Computed values

Task: estimate the r2SCAN+rVV10 result for K2PtTe2 [Immm, #71].
Answer: density 5.52 g/cm³, energy above competing phases -48 meV/atom and cohesive energy 3.53 eV/atom

Q: What does r2SCAN meta-GGA give for PdGeSe [P2_13, #198]?
A: The density is 7.62 g/cm³, the energy above competing phases is 32 meV/atom and the cohesive energy is 3.91 eV/atom.

Q: What does r2SCAN meta-GGA give for Rb2AgPdCl5 [P4/mmm, #123]?
A: The density is 3.63 g/cm³, the energy above competing phases is 9 meV/atom and the cohesive energy is 3.06 eV/atom.

As measured, BaI2 (Pnma) has a cohesive energy of 3.55 eV per atom (heats of formation). As measured, BaI2 (orthorhombic, Pnma) has a density of 5.15 g/cm³ (298 K).
Q: What does r2SCAN+rVV10 give for barium iodide [Fm-3m, #225]?
A: The density is 4.63 g/cm³, the energy above competing phases is 34 meV/atom and the cohesive energy is 3.77 eV/atom.

Q: What does r2SCAN meta-GGA give for YCuZnP2 [P3m1, #156]?
A: The density is 5.25 g/cm³, the energy above competing phases is -37 meV/atom and the cohesive energy is 4.17 eV/atom.

Q: What does r2SCAN meta-GGA give for NaB5C [I4/mmm, #139]?
A: The density is 2.21 g/cm³, the energy above competing phases is 15 meV/atom and the cohesive energy is 5.84 eV/atom.

In the lab, Ga2O3 (R-3c) shows a density of 6.44 g/cm³ (α, X-ray density). In the lab, Ga2O3 (β, monoclinic, C2/m) shows a cohesive energy of 4.9031 eV per atom (0 K).
Task: estimate the r2SCAN meta-GGA result for α-Ga2O3 [R-3c].
Answer: density 6.46 g/cm³ and cohesive energy 4.91 eV/atom

Q: What does r2SCAN meta-GGA give for K2TeSe2 [Immm]?
A: The density is 3.86 g/cm³, the energy above competing phases is -15 meV/atom and the cohesive energy is 2.76 eV/atom.

Task: estimate the r2SCAN meta-GGA result for Hf3TaN5 [Cm].
Answer: density 11.97 g/cm³, energy above competing phases 67 meV/atom, cohesive energy 7.36 eV/atom and states at Fermi level 0.21 per eV per atom

Q: What does r2SCAN+rVV10 give for Tl2TiF6 [P-3m1, #164]?
A: The density is 6.76 g/cm³, the energy above competing phases is -52 meV/atom and the cohesive energy is 4.68 eV/atom.

Task: estimate the r2SCAN+D4 result for WO2(SO4) [Pc, #7].
Answer: density 4.45 g/cm³ and energy above competing phases 31 meV/atom

Measurements on SnTe (Fm-3m) find a density of 6.15 g/cm³ (solid at the melting point) and a cohesive energy of 568 kJ/mol (heats of formation).
Task: estimate the r2SCAN+rVV10 result for SnTe [P63/mmc].
Answer: density 6.37 g/cm³, energy above competing phases 34 meV/atom, cohesive energy 3.23 eV/atom and states at Fermi level 0.02 per eV per atom

Task: estimate the r2SCAN meta-GGA result for La2Ir2GeAs [Imm2, #44].
Answer: density 10.01 g/cm³, cohesive energy 5.86 eV/atom and states at Fermi level 0.684 per eV per atom

Task: estimate the GGA-PBEsol result for UIrGa5 [P4/mmm, #123].
Answer: density 10.52 g/cm³ and states at Fermi level 0.35 per eV per atom

Task: estimate the r2SCAN meta-GGA result for hexagonal ZrO [P-62m].
Answer: density 6.93 g/cm³, energy above competing phases -42 meV/atom and states at Fermi level 0.03 per eV per atom

Task: estimate the GGA-PBEsol result for PbAs [Fm-3m].
Answer: density 9.14 g/cm³ and states at Fermi level 0.43 per eV per atom